Compound, Case, Functional, Remark, Result
reaction Ti(Cp)* → Ti* + (Cp)* on Al-terminated Al3Ti(110), -, optB88-vdW//rev-vdW-DF2, this method puts whole depositions too far uphill, "surface reaction energy ΔE, each adsorbate in its own cell 1.97 eV"
reaction RhCp(CO)* → Rh(CO)* + (Cp)* on Rh(211), -, RPBE//rev-vdW-DF2, this method puts whole depositions too far uphill, "surface reaction energy ΔE, each adsorbate in its own cell -0.04 eV"
amorphous Al2O3, "reaction Al-O + CH3OH → Al-OCH3 + H-O of one molecule with one Al-O bond, at one 1.73 Å bond picked for a low transition state, with the attacked Al bonded to 4 O, and the leaving O to 3 Al at angles of 127° and 134° to the bond", PBE0-D3(BJ) on r²SCAN+rVV10 geometries, the same calculation in r2SCAN+rVV10 missed its lab check on reaction energies; a learned potential made the glass; other bonds change too; the search is unsure in glasses with a metal; the attacked bond doesn't fully break; includes a lasting rearrangement of the glass, "reaction energy ΔE referenced to the isolated molecule and the bare glass, negative if favorable 0.61 eV"
the reaction Al(C2H5)2Cl* → Al(C2H5)2* + Cl* on Al/Co-terminated CoAl(110), -, RPBE//rev-vdW-DF2, this method puts whole depositions too far uphill, "surface reaction energy ΔE, each adsorbate in its own cell -0.27 eV"
reaction Ru(MeCp)2* + O* → Ru(cyclo[C(CH2)CHCHCHCH])(MeCp)* + OH* on Ru(0001), -, RPBE//rev-vdW-DF2, this method puts whole depositions too far uphill, "surface reaction energy ΔE, each adsorbate in its own cell -0.30 eV"
the reaction CH3CHCHC* → CH2CHCHC* + H* on N/Ti-terminated TiN(100), -, optB88-vdW//rev-vdW-DF2, not checked against measurements, "surface reaction energy ΔE, each adsorbate in its own cell 0.60 eV"
Si0.5Ge0.5(100)-(2×1) with one H per dimer atom, "etch step (*Ge)2(*SiH)GeH + H(g) → (*Ge)2GeH2 + *SiH• (H• breaking the Ge-Si dimer bond, from the Ge side), 1.22 nm² slab cell", RPBE//r²SCAN+rVV10, not checked against measurements; one random arrangement of the alloy, E(product) − E(separated reactants) -1.01 eV
elementary step CH3NH2* → CH2NH2* + H* at the Al/Rh-terminated (110) surface of RhAl, -, rev-vdW-DF2, not checked against measurements, "surface reaction energy ΔE, each adsorbate in its own cell 0.16 eV"
elementary step CH2CCHC* → CH2CCC* + H* at the Co/Si-terminated (100) surface of CoSi, -, RPBE//rev-vdW-DF2, not checked against measurements, "surface reaction energy ΔE, each adsorbate in its own cell 0.78 eV"
reaction CH3OH* → CH3* + OH* on Ni-terminated δ-Ni2Si(100) (axes b < a < c), -, r²SCAN+rVV10//rev-vdW-DF2, not checked against measurements, "surface reaction energy ΔE, each adsorbate in its own cell -0.89 eV"
amorphous SiO2 with 4.1 Si-CH3 per nm², "reaction HfCp(NMe2)3 → Hf(C5H5)(NMe2)2* + NMe2* (opening one of the surface's Si-O bonds; HfCp(NMe2)3 = (cyclopentadienyl)tris(dimethylamido)hafnium), 1.45 nm² cell", ωB97M-V//r²SCAN+rVV10, not checked against measurements; may include the release of crowding strain; one patch of a glass that a learned potential made; the slab may have a lower form, ΔE_r for forming the adsorbed products from the non-interacting reactants -0.64 eV
clean (110) surface of molybdenum, "reaction MoCl5 → MoCl4* + Cl* at a full inhibitor layer of methanesulfonic acid (bound by MeSO3H → CH3SO3* + ½ H2; 5.9 per nm²), less one molecule per cell,, in-plane cell area 1.54 nm²", rev-vdW-DF2//r²SCAN+rVV10, not checked against measurements; the reference layer relaxed to a lower form, ΔE_r for forming the adsorbed products from the non-interacting reactants -0.86 eV
"amorphous Si2N2O with 1.7 NH2, 3.4 OH and 3.4 NH per nm²", "reaction Ge2H6 → Ge2H5* + H* (with the H going to the surface's N or O, opening one of the surface's Si-N bonds), 1.18 nm² cell", rev-vdW-DF2//r²SCAN+rVV10, not checked against measurements; its edge-sharing tetrahedra may be unusually reactive; one patch of a glass that a learned potential made; the slab has a lower form, ΔE_r for forming the adsorbed products from the non-interacting reactants -0.04 eV
clean (111) surface of iridium, "reaction RuO4 → RuO3* + O*, in-plane cell area 1.02 nm²", optB88-vdW//r²SCAN+rVV10, not checked against measurements, ΔE_r for forming the adsorbed products from the non-interacting reactants -2.79 eV
SiCl3OH* dissociation to SiCl2OH* + Cl* over the Ru/Si-terminated CsCl-type RuSi(110) slab, -, rev-vdW-DF2, not checked against measurements, "surface reaction energy ΔE, each adsorbate in its own cell -0.84 eV"
amorphous Si36F8O68 representing fluorosilicate glass (SiOF) with 7 at.% F, "reaction Si-O + H2O → Si-OH + H-O of one molecule with one Si-O bond, min. found across such bonds", rev-vdW-DF2 on r²SCAN+rVV10 geometries, the same calculation in r2SCAN+rVV10 missed its lab check on reaction energies; the glass is a bond-switching model, "reaction energy ΔE referenced to the isolated molecule and the bare glass, negative if favorable -0.42 eV"
C96H54 model of a-C:H at 36 at% H, "reaction C=C + HF → C(F)-CH of one molecule with one C=C bond, at one 1.34 Å bond picked as typical, with the attacked C bonded to 3 C, and the double bond's other C to 1 H and 2 C at angles of 118° and 118° to the bond", r²SCAN+rVV10, this method missed its lab check on reaction energies; the glass is a bond-switching model, "reaction energy ΔE referenced to the isolated molecule and the bare glass, negative if favorable -0.03 eV"
the reaction BHCl* → BH* + Cl* on Co(0001), -, RPBE//rev-vdW-DF2, not checked against measurements, "surface reaction energy ΔE, each adsorbate in its own cell -0.07 eV"
a-Ta3N5, "reaction Ta-N + H2O → Ta-OH + H-N of one molecule with one Ta-N bond, single site chosen for a low-energy TS and product: bond length 1.93 Å, Ta under attack bound to 6 N, departing N bound to 2 Ta with a bond angle of 145°", rev-vdW-DF2 on r²SCAN+rVV10 geometries, the same calculation in r2SCAN+rVV10 missed its lab check on reaction energies; a learned potential made the glass; other bonds change too; the search is unsure in glasses with a metal; the attacked bond doesn't fully break, "reaction energy ΔE referenced to the isolated molecule and the bare glass, negative if favorable -1.30 eV"
reaction tmeda* → CH3N(CH2)CH2CH2N(CH3)CH3* + H* on Si-terminated CoSi2(111), tmeda: tetramethylethylenediamine, rev-vdW-DF2, not checked against measurements, "surface reaction energy ΔE, each adsorbate in its own cell 0.26 eV"
elementary step CH3NCH2* → CH3NCH* + H* on the Si-terminated (011) surface of MnP-type RhSi (axes b < a < c), -, optB88-vdW//rev-vdW-DF2, not checked against measurements, "surface reaction energy ΔE, each adsorbate in its own cell -0.02 eV"
amorphous MoO3 with 4.1 OH per nm² (a model of molybdenum's native oxide), "reaction O-H* + MoOCl4 → O-MoCl4(OH)*, 1.46 nm² cell", HSE06-D3(BJ)//r²SCAN+rVV10, not checked against measurements; one patch of a glass that a learned potential made, ΔE_r for forming the adsorbed products from the non-interacting reactants 0.04 eV
the reaction CHCHCH* → C2H2* + CH* on Si-terminated PtSi(011) (axes b < a < c), -, RPBE//rev-vdW-DF2, not checked against measurements; the surface itself rearranges, "surface reaction energy ΔE, each adsorbate in its own cell 1.31 eV"
"amorphous Si3N4 with 4.3 NH2 and 4.3 NH per nm², carrying the product of Ru(tmm)(CO)3 → Ru(tmm)(CO)2* + CO", "reaction Ru(tmm)(CO)2* + H2 → Ru(tmm)(CO)2(H2) (which leaves the surface), in-plane cell area 1.16 nm²", ωB97M-V//r²SCAN+rVV10, not checked against measurements; its edge-sharing tetrahedra may be unusually reactive; one patch of a glass that a learned potential made; the slab has a lower form, "ΔE_r for forming the adsorbed products from the non-interacting reactants 0.11 eV; reaction energy to the fully separated products, referenced to the separated reactants 0.84 eV; energy of desorption of the volatile product 0.74 eV"
the reaction SiH2CH3* → SiHCH3* + H* on Ni(111), -, optB88-vdW//rev-vdW-DF2, not checked against measurements, "surface reaction energy ΔE, each adsorbate in its own cell -0.31 eV"
the reaction CCHCHCC* → CHCHC* + C2* on Al-terminated RuAl(100), -, rev-vdW-DF2, not checked against measurements, "surface reaction energy ΔE, each adsorbate in its own cell 0.59 eV"
"bare Si(100), with buckled dimers (p(2×2))", "etch step (*Si)2(*SiF)SiF → the surface without it + SiF2(g) (SiF2 leaving, with its neighbour's F; once the site has reacted with 1 F2), 1.18 nm² cell", rev-vdW-DF2//r²SCAN+rVV10, r2SCAN+rVV10 missed its lab check on desorption; for the first to leave a perfect terrace; other bonds change too, overall reaction energy to the desorbed products 4.08 eV
clean (110) surface of tungsten, "reaction [C3H8N]* + HfCp(NMe2)3 → NMe2* + [C3H8N]Hf(C5H5)(NMe2)2* (HfCp(NMe2)3 = (cyclopentadienyl)tris(dimethylamido)hafnium) at a full inhibitor layer of trimethylamine (bound by NMe3 → C3H8N* + ½ H2; 3.4 per nm²), less one molecule per cell,, in-plane cell area 1.48 nm²", rev-vdW-DF2//r²SCAN+rVV10, "not checked against measurements; a product has no bond to the surface, and might desorb", ΔE_r for forming the adsorbed products from the non-interacting reactants 0.21 eV
hydroxylated m-ZrO2(-111) with 4.5 × 10¹⁴ bridging OH/cm², "reaction Hf(NMe2)4 → Hf(NMe2)3* + NMe2* (Hf(NMe2)4 = tetrakis(dimethylamido)hafnium), in-plane cell area 1.33 nm²", optB88-vdW//r²SCAN+rVV10, not checked against measurements, ΔE_r for forming the adsorbed products from the non-interacting reactants -2.40 eV
reaction TaHCp2* → TaCp2* + H* on Si-terminated TaSi2(10-12), -, optB88-vdW//rev-vdW-DF2, this method puts whole depositions too far uphill, "surface reaction energy ΔE, each adsorbate in its own cell 0.30 eV"
elementary step CHNH2* + * → CHNH* + H* on C54-TiSi2(111) with Si termination, -, optB88-vdW//rev-vdW-DF2, not checked against measurements, "surface reaction energy ΔE, each adsorbate in its own cell -0.49 eV"
amorphous HfO2 surface bearing 6.7 OH groups per nm², "reaction O-H* + HfCp2Me2 → O-Hf(C5H5)Me2* + CpH (HfCp2Me2 = bis(cyclopentadienyl)dimethylhafnium) at a full inhibitor layer of aniline (bound by aniline + OH* → C6H6N* + H2O; 4.2 per nm²), less one molecule per cell,, in-plane cell area 1.19 nm²", HSE06-D3(BJ)//r²SCAN+rVV10, "not checked against measurements; a surface atom is drawn up, over an unknown barrier; one patch of a glass that a learned potential made", "ΔE_r for forming the adsorbed products from the non-interacting reactants 0.87 eV; reaction energy to the fully separated products, referenced to the separated reactants 0.92 eV"